DFT results

| formula | system | theory | remark | Hirshfeld charge on the Pt in the product [e] |
|---|---|---|---|---|
| oxidative addition of GeH4 to Pt(CH3)2(cod) in the gas phase, giving PtH(GeH3)(CH3)2(cod) | cod: 1,5-cyclooctadiene | ωB97X-D3(BJ) | the path may end in a higher isomer of the product | 0.42 |